First-principles data

According to r2SCAN, the sodium lanthanum zirconium oxide NaLaZr2O6 (Imm2, #44) (remark: without LO-TO splitting) has a top optical phonon of 789 cm-1.

According to PBEsol, CdZnSSe (P3m1) has an elastic constant C33 of 112.9 GPa, an elastic constant C44 of 17.91 GPa, a Poisson's ratio (Hill average) of 0.346, a longitudinal speed of sound in a polycrystal of 4.239 km/s, a transverse speed of sound in a polycrystal of 2.055 km/s and an elastic Debye temperature of 239.7 K.

At the PBE level, α-cristobalite SiO2 (P41212) shows a hole mass (harmonic mean over directions) of 1.764 m_e.

At the revPBE level, a nanosheet of Hf2Ti2S4TeSe3 (εxx = +1.5%, other strain components zero, x ∥ shortest lattice vector) shows a theoretical band gap of 0.2 eV.